Calculated properties

IrW3O8 (Immm); optB86b-vdW (remark: doubtful: it includes the strain energy of another functional's geometry); energy relative to the composition-weighted average of IrO₂ and WO₂ in their P42/mnm forms: 16.13 meV/atom